Computed values

rev-vdW-DF2 predicts that the reaction dmpd* + O* → CH3C(CH2)CC(CH2)CH3* + OH* on Ru(10-11) (dmpd: 2,4-dimethylpentadienyl) has a C–H distance in the transition state, breaking bond of 1.45 Å, a dTS(H-O), forming bond of 1.34 Å, a magnitude of the imaginary frequency at the transition state in the rigid-slab approximation of 1605 cm⁻¹, a net adsorbate charge at the transition state from Bader analysis of -1.31 e and a change in forward activation energy on including zero-point energy of -0.15 eV.

rev-vdW-DF2 gives the reaction CH* → C* + H* on Ni/Si-terminated NiSi(111) precovered with 7.8 Si per nm² (1.16 nm² cell) a C–H distance in the transition state, breaking bond of 1.77 Å, a magnitude of the imaginary frequency at the transition state in the rigid-slab approximation of 1065 cm⁻¹, a net adsorbate charge at the transition state from Bader analysis of -2.46 e and a change in forward activation energy on including zero-point energy of -0.17 eV.

rev-vdW-DF2 predicts that the step from cyclo[CCH(O)CHCHCHCH2]* and O* (initial state) to cyclo[CCH(O)CHCHCHCH]* and OH* (final state) on the Rh(211) facet has a C–H distance in the transition state, breaking bond of 1.30 Å, a dTS(H-O), forming bond of 1.41 Å, a magnitude of the imaginary frequency at the transition state in the rigid-slab approximation of 1448 cm⁻¹, a net adsorbate charge at the transition state from Bader analysis of -1.26 e and a change in forward activation energy on including zero-point energy of -0.15 eV.

rev-vdW-DF2 gives the elementary step Ni(CH2CHCH2)* → Ni(CH2CHCH)* + H* on NiAl(110) (Al/Ni termination, Al(CH3) precoverage 6.4 nm⁻²) (surface cell area 0.94 nm²) (remark: the layer rearranges into a higher form than its reference, and a lower one may exist) a C–H distance in the transition state, breaking bond of 1.59 Å, a magnitude of the imaginary frequency at the transition state in the rigid-slab approximation of 1023 cm⁻¹, a net adsorbate charge at the transition state from Bader analysis of -1.16 e and a change in forward activation energy on including zero-point energy of -0.19 eV.

rev-vdW-DF2 predicts that the reaction CCHCHCHO* + O* → CCHCCHO* + OH* on Mo(321) has a C–H distance in the transition state, breaking bond of 1.59 Å, a dTS(H-O), forming bond of 1.16 Å, a magnitude of the imaginary frequency at the transition state in the rigid-slab approximation of 1123 cm⁻¹, a net adsorbate charge at the transition state from Bader analysis of -2.92 e and a change in forward activation energy on including zero-point energy of -0.16 eV.

rev-vdW-DF2 predicts that the reaction cyclo[CH2CH2CH2CH2CH2CH]* → cyclo[CH2CH2CH2CH2CHCH]* + H* on Al-terminated Al3Ti(110) has a C–H distance in the transition state, breaking bond of 1.59 Å, a magnitude of the imaginary frequency at the transition state in the rigid-slab approximation of 919 cm⁻¹, a net adsorbate charge at the transition state from Bader analysis of -0.82 e and a change in forward activation energy on including zero-point energy of -0.18 eV.

rev-vdW-DF2 predicts that the dissociation of adsorbed CH2CHCH into adsorbed CHCHCH and H on the Hf/N-terminated HfN(100) surface (remark: the program warned about an electronic state) has a C–H distance in the transition state, breaking bond of 1.73 Å, a magnitude of the imaginary frequency at the transition state in the rigid-slab approximation of 837 cm⁻¹, a net adsorbate charge at the transition state from Bader analysis of -1.71 e and a change in forward activation energy on including zero-point energy of -0.15 eV.

rev-vdW-DF2 gives the reaction CH3C(CH2)CH2* → tmm* + H* on Si-terminated tetragonal MoSi2(112) (tmm: trimethylenemethane) a C–H distance in the transition state, breaking bond of 1.49 Å, a magnitude of the imaginary frequency at the transition state in the rigid-slab approximation of 983 cm⁻¹, a net adsorbate charge at the transition state from Bader analysis of -1.27 e and a change in forward activation energy on including zero-point energy of -0.15 eV.